DFT results

We ran LAK on r2SCAN geometries on an H atom (neighbours Ga at 1.63 Å (which has 4 O), In at 2.24 Å (5 O); nearest O at 2.49 and 2.52 Å) at an O vacancy holding one H (charge -1; as H on metal; the missing O was bonded to 2 Ga and 1 Zn; nearest metals In at 2.0 Å, In at 2.1 Å, In at 2.4 Å, Ga at 2.8 Å and Ga at 3.5 Å) in InGaZnO<sub>4</sub> in the amorphous phase (remark: such values missed their lab check, which had only other elements; a learned potential made the glass; it may ionize in a larger cell; metals trap two of the electrons, and in HSE06 such forms are almost never as stable as charge +1) and found that its ²H quadrupole coupling constant C_Q is 0.050 MHz and its η<sub>Q</sub> is 0.28.